Simulation summary

Q: What does DFT (LDA) give for MoAu3 (No. 59)?
A: The electronic DOS in a window of about ±0.2 eV centered on the Fermi energy is 1.131 states/eV per atom, the DOS spin polarization near EF is 32.23 % and the maximum local spin moment is 0.493 μB.

Task: estimate the M06-SX result for Cu2HfS3 (No. 11).
Answer: theoretical energy gap 1.59 eV

Task: estimate the DFT-PBEsol result for LaSc3O6 (No. 148).
Answer: optical anisotropy Δn (ne − no) -0.160

Q: What does r2SCAN+D3(BJ) give for B2NP (No. 115)?
A: The volume is 8.5 Å³/atom.

Q: What does DFT-r2SCAN give for CsLiCdTe2 (No. 119)?
A: The volume is 34.5 Å³/atom.

Task: estimate the DFT-PBEsol result for Ba2CaPbSe4 (No. 10).
Answer: static dielectric constant ε0 18.2

Task: estimate the DFT-PBEsol result for Y2Co2Ga (No. 71).
Answer: volume 17.6 Å³/atom

Task: estimate the DFT-PBEsol result for AgAlS2 (P3m1) (+3.38% shear strain between [0001] and [11-20]).
Answer: theoretical energy gap 1.73 eV
In the lab, unstrained AgAlS2 (chalcopyrite, I-42d) shows a band gap of 3.13 eV.

Task: estimate the DFT-HSE06 result for Ga3Al4As7 (R3m).
Answer: theoretical minimum vertical band gap 1.880 eV

Q: What does DFT-r2SCAN give for In2ZrF6 (No. 12) (+2% uniaxial strain along [100], other dimensions held)?
A: The strain energy per atom is 0.959 meV/atom and the σ (uniaxial, tension positive) is 0.763 GPa.

Task: estimate the DFT-r2SCAN result for Mg3Zn2Se5 (R-3m).
Answer: softest optical mode frequency at q = 0 (negative if unstable) 42.24 cm-1

Task: estimate the WC result for CdHg5S4Te2 (No. 156).
Answer: ΔHf -0.28 eV atom⁻¹

Q: What does DFT-r2SCAN give for ordered In0.375Ga0.625Sb (No. 160)?
A: The density ρ is 5.540 g/cm³, the average nearest-neighbor distance is 2.688 Å, the a-axis lattice constant is 4.452 Å, the lattice constant c is 87.36 Å and the avg. NN distance at the Sb site (4 neighbors) is 2.729 Å.

Task: estimate the r2SCAN+rVV10 result for HfTaSe2Te2 (No. 164).
Answer: theoretical energy gap 0.00 eV

Q: What does DFT-r2SCAN give for Zr4InSnN2 (No. 187)?
A: The ab-plane electron-phonon resistivity at 300 K is 23.58 μΩ cm, the c-axis ρe-ph at 300 K is 75.98 μΩ cm, the λep is 0.504 and the electron mean free path (EMFP) at 300 K is 5.471 nm.

Task: estimate the DFT-r2SCAN result for B4NAs2Sb (No. 121) (at 0.5 GPa) (remark: without LO-TO splitting).
Answer: maximum zone-center phonon frequency (no LO-TO splitting) 803 cm-1